First-principles data

Compound	Symmetry	Functional	Modulus of rigidity [GPa]	E [GPa]	Negative ratio of transverse to axial strain	Calculated density [g cm⁻³]	K [GPa]	Elastic anisotropy (universal index)	experimental value
Sr3Ga2Al4	C2/m, no. 12	r2SCAN	33.0	79.8	0.21	3.67	44.2	0.66	-
Ir3Ga	I4/mmm, no. 139	r2SCAN	132	345	0.31	19	304	0.37	-
Nb3B4	Immm, no. 71	r2SCAN	214	513	0.20	7.30	284	0.10	density 7.28 g/cm³ (orthorhombic, theoretical density)
Sc4Hf3TiN8	R-3m, no. 166	r2SCAN	186	445	0.20	8.11	244	0.01	-